Calculated properties

amorphous gallium-zinc oxide (5:1 Ga:Zn), Ga atom (neighbours O at 1.83, 1.85 and 1.95 Å; nearest metal Ga at 3.02 Å; 1.55 Å from the defect) with the most spin in its sphere at an O vacancy (charge +1; the missing O was bonded to 3 Ga and 1 Zn; nearest metals Ga at 1.6 Å, Zn at 2.2 Å, Ga at 2.5 Å, Ga at 2.5 Å and Ga at 3.2 Å); DFT (r2SCAN) (remark: not checked against measurements; a learned potential made the glass; this method's Ga and In couplings were 30 to 70% too small in two measured radicals; the isotropic part lacks core polarization; this form is never the stable one in HSE06); isotropic hyperfine coupling a_iso of gallium-69: 3383 MHz; principal ⁶⁹Ga hyperfine coupling constant of smallest magnitude: 3305 MHz; intermediate-magnitude principal value of the ⁶⁹Ga hyperfine tensor: 3306 MHz; ⁶⁹Ga hyperfine tensor eigenvalue of greatest magnitude: 3538 MHz
AgCa (space group Cmcm); TASK (remark: not checked against measurements); total Fermi surface area, summed over both spins: 22.3 Å⁻²; v_F (Fermi-surface average): 7.56 ×10⁵ m/s; density of states at the Fermi level: 0.608 states/(eV atom)